Computed values

monoclinic TiMo$_2$NbC$_4$ (space group #12), (010) surface plane, 7.7 Å thick film by WC => E$_{vac}$ − E$_F$ 3.90 eV
hexagonal Fe$_3$Al$_2$Ge (space group #194), (10$\bar{1}$0) surface plane, 12.6 Å thick film by HSEsol => E$_{vac}$ − E$_F$ 4.37 eV
rhombohedral YZrHCl (space group #160), (11$\bar{2}$0) surface plane, 3.5 Å thick film by GGA-PBEsol => E$_{vac}$ − E$_F$ 3.02 eV
tetragonal Hf$_2$CrSi$_2$ (space group #127), (100) surface plane, 6.4 Å thick film by HSE06 hybrid DFT (remark: doubtful) => E$_{vac}$ − E$_F$ 3.70 eV